AuGaSSe (P63mc), at the lattice parameters of InGaSSe; sX-LDA; calculated band gap 0.0 eV
Al3As2Sb (P3m1); PBEsol; K0 64 GPa
Pb4SSe2Te (R3m), under biaxial strain of +3% in the (11-20) plane; HSE06 (remark: without LO-TO splitting); highest phonon wavenumber at q = 0 (without LO–TO splitting) 201 cm-1
Sc3MnIn2 (P4/mmm); HISS (remark: doubtful); lowest optical phonon frequency at Γ (imaginary shown as negative) 79.79 cm-1
Zr4RuCu (Cmmm), under biaxial strain of +0.5% in the (100) plane; HISS; electronic DOS in a window of about ±0.2 eV centered on the Fermi energy 0.496 states/eV per atom; E_strained − E_unstrained 0.683 meV/atom; half-trace of the in-plane stress tensor (compression negative) 1.119 GPa
Pd5SnP (P4/mmm); rev-vdW-DF2; average volume per atom 16 Å³ per atom
LaRh2Pd4 (I4/mmm); PBEsol; K0 174 GPa
TiCo3Al2 (P4/mmm); PBEsol+SOC; electronic DOS in a window of about ±0.2 eV centered on the Fermi energy 0.609 states/eV per atom; max. atomic spin moment ms 0.361 μ_B; largest magnitude of the atomic orbital moment μL 0.017 μ_B